According to r2SCAN+rVV10, P4/mmm FePd(001) on Pm-3m ScRh3(100) has a work of separation of 5.95 J/m², a shortest distance across of 2.53 Å and a contact potential of -0.481 eV.
At the HSE06 with r2SCAN's spin-orbit shift level, monolayer PtTeS stacked on monolayer PtSSe shows a calculated lower sheet's gap of 2.11 eV and a calculated upper sheet's gap of 1.23 eV.
According to r2SCAN+rVV10, a cubic Cu(110)/tetragonal CdGeAs2(110) stack, fit 2 (remark: this method failed a lab check: work of separation) has a work of separation of 1.92 J/m².
At the r2SCAN+rVV10 with HSE06 band edges level, the rhombohedral PtCoO2(11-20)/hexagonal BeO(11-20) interface (remark: this method failed a lab check: a barrier's change between two metals on one substrate) shows an electron barrier of 5.80 eV and a hole barrier of 3.80 eV.
At the r2SCAN+rVV10 with HSE06 band edges level, P63/mmc MoS2(0001) on Fd-3m C(111) shows a valence offset (film less substrate) of 1.15 eV and a conduction offset (film less substrate) of -2.71 eV.
At the r2SCAN meta-GGA level, Ca2ScO3 (Immm, #71) shows a magnetic moment of 0.00 μB/atom.
At the r2SCAN+rVV10 level, an orthorhombic LaLuO3(001)/SiC(110) [F-43m] stack shows a work of separation of 2.46 J/m², a shortest distance across of 1.65 Å and an interface dipole of -2.62 eV.
According to G₀W₀@r2SCAN, Sc6SeO12 (R-3, #148) has a calculated band gap by G0W0 of 5.05 eV.
At the r2SCAN+rVV10 level, a hexagonal BN(0001)/trigonal SrMg2Bi2(10-11) stack shows a work of separation of 0.297 J/m², a shortest distance across of 2.92 Å and an interface dipole of -0.731 eV.
At the r2SCAN+rVV10 with HSE06 band edges level, orthorhombic Ag2BaSnS4(001)/tetragonal CaWO4(112) shows a valence offset (film less substrate) of 3.70 eV and a conduction offset (film less substrate) of -0.556 eV.
According to HSE06 hybrid DFT, SrCa2O3 (P-3m1) has a least vertical distance from the electrons' band to the next, near its edge, in HSE06, up to 5 eV of 2.11 eV.
According to r2SCAN+rVV10, P21/c Ba2Bi2O5(100) on P21/m ZrSe3(101) has a work of separation of 0.408 J/m², a shortest distance across of 1.93 Å and an interface dipole of -1.91 eV.
According to r2SCAN+rVV10, an orthorhombic RbO(011)/tetragonal AgYTe2(100) stack has a work of separation of 0.284 J/m², a shortest distance across of 3.68 Å and an interface dipole of -2.72 eV.
At the r2SCAN+rVV10 level, a hexagonal MoTe2(0001)/orthorhombic BaGeO3(001) stack shows a work of separation of 0.318 J/m², a shortest distance across of 3.19 Å and an interface dipole of 0.359 eV.
According to r2SCAN+rVV10, monolayer GeSe on NbSe2 has a unrelaxed work of separation of 0.388 J/m², a spacing of 3.18 Å, a work function of the contact of 5.76 eV and a change of vacuum level on adding the sheet of -0.624 eV.
At the r2SCAN+rVV10 level, a cubic NaH(100)/InSe(0001) [P63/mmc] stack shows a work of separation of 0.220 J/m², a shortest distance across of 3.11 Å and an interface dipole of -0.194 eV.
At the r2SCAN+rVV10 level, a cubic Al(100)/orthorhombic LaInO3(100) stack shows a shortest distance across of 1.88 Å and an interface dipole of 1.56 eV.
According to HSE06 with spin–orbit coupling, the junction between SiGe (96.875% Ge) and SiGe (75% Ge) grown on Ge(001) has an electron barrier from the first layer into the second of -0.0737 eV, a hole barrier from the first layer into the second of 0.129 eV, a calculated first layer's gap of 0.733 eV and a calculated second layer's gap of 0.788 eV.
According to r2SCAN+rVV10, a cubic Au(111)/tetragonal PtS(101) stack (remark: this method failed a lab check: work of separation) has a work of separation of 1.49 J/m².
At the r2SCAN+rVV10 with HSE06 band edges level, Pm-3m K3OI(100) on F-43m ZnSe(110) shows a valence offset (film less substrate) of 1.12 eV and a conduction offset (film less substrate) of 1.14 eV.
According to r2SCAN+rVV10, a rhombohedral CuAlO2(01-12)/tetragonal AgGaS2(101) stack has a work of separation of 0.963 J/m², a shortest distance across of 1.96 Å and an interface dipole of -0.916 eV.
According to r2SCAN+rVV10, Fm-3m GeTe(111) on P63/mmc WSe2(0001) has a work of separation of 0.304 J/m², a shortest distance across of 3.09 Å and an interface dipole of 0.145 eV.
According to r2SCAN+rVV10 with HSE06 band edges, monolayer WSe2 in contact with TiN(110) (remark: this method failed a lab check: a barrier's change between two contacts, against spectra) has an electron barrier of 0.429 eV and a hole barrier of 1.32 eV.
According to r2SCAN+rVV10, an orthorhombic BaPd(010)/rhombohedral SrCN2(01-12) stack has a shortest distance across of 2.85 Å and an interface dipole of 0.594 eV.
At the r2SCAN+rVV10 with HSE06 band edges level, trigonal Hf2N2S(0001)/hexagonal InN(0001)A shows a valence offset (film less substrate) of -0.293 eV and a conduction offset (film less substrate) of 0.772 eV.
At the HSE06 with spin–orbit coupling level, the junction between CdSSe (37.5% Se) and HgCdS (18.75% Hg) grown on InP(001) shows an electron barrier from the first layer into the second of -0.184 eV, a hole barrier from the first layer into the second of 0.175 eV, a calculated first layer's gap of 1.74 eV and a calculated second layer's gap of 1.73 eV.
At the r2SCAN with hybrid band edges level, an a-Ta0.7Al0.3O2.2 gate dielectric on 4H-SiC (remark: a learned potential made the glass; this method failed a lab check: barrier for electrons) shows an electron barrier of 0.314 eV.
According to r2SCAN meta-GGA, a (20-21)-oriented surface of CaHg3 (P63/mmc, #194) has a work function of 3.57 eV.
According to HSE06 with r2SCAN's spin-orbit shift, monolayer ZrNCl stacked on monolayer CdI2 has a calculated lower sheet's gap of 3.12 eV and a calculated upper sheet's gap of 2.88 eV.
According to r2SCAN+rVV10, an orthorhombic AlGaN2(010) [wurtzite (10-10)]/rhombohedral AlF3(01-12) stack has a work of separation of 0.926 J/m², a shortest distance across of 1.90 Å and an interface dipole of -2.42 eV.
According to r2SCAN+rVV10 with HSE06 band edges, tetragonal SnF4(001)/hexagonal MoSe2(0001), fit 2 has a valence offset (film less substrate) of -5.12 eV and a conduction offset (film less substrate) of -0.975 eV.
According to r2SCAN+rVV10 with HSE06 band edges, tetragonal BaO2(001)/tetragonal Ba4As2O(001), fit 2 has a valence offset (film less substrate) of -2.20 eV and a conduction offset (film less substrate) of 0.520 eV.